Task: estimate the r2SCAN on HSE06 geometries result for B on Mg's site next to Na on Mg's site in MgO in Fm-3m (charge +1, spin 1/2, about C1 symmetry, nucleus: Na with 6 O at 2.20 to 2.28 Å, part of the defect, 2.27 Å from the atom with the most spin).
Answer: e²qQ/h for ²³Na -2.50 MHz and net unpaired spin inside the atomic Voronoi polyhedron 0.002 electrons